| formula | space group | functional | remark | result |
|---|---|---|---|---|
| BeVS<sub>3</sub> | Cmc2<sub>1</sub> | r²SCAN | the magnetic order is undecided | maximum on-site magnetic moment 1.01 μB; magnetization 0.10 T; energetic preference for ferromagnetism over the lowest-lying alternative ordering 0.0 meV per magnetic atom |
| ruthenium dioxide (RuO<sub>2</sub>) | P4<sub>2</sub>/mnm | r²SCAN | - | elastic shear modulus 109 GPa; tensile modulus 288 GPa |
| Mg<sub>2</sub>TeO<sub>5</sub> | C2/c | harmonic phonons in HSE06 (as a correction to r2SCAN's) | - | average vibrational frequency calculated with the HSE06 hybrid functional 415 cm-1; zero-point vibrational energy calculated with HSE06 77.2 meV per atom; wavenumber of the softest cell-doubling phonon with the HSE06 hybrid functional (negative when imaginary) 71 cm-1; highest phonon wavenumber from the HSE06 hybrid functional 855 cm-1; rms vibrational amplitude of oxygen along a single axis at 0 K with the HSE06 hybrid functional 0.0531 Å; average O force constant calculated with the HSE06 hybrid functional 258 N/m |
| AgCuZnSnTe<sub>4</sub> | I-4 | r2SCAN+rVV10 | - | heat of formation -0.23 eV/atom |